Calculated properties

Formula & Space group & Method & Electron effective mass [m_e] \\
\hline
Mo2 Se3 Te1 & Imm2, #44 & DFT-LDA & 0.73 \\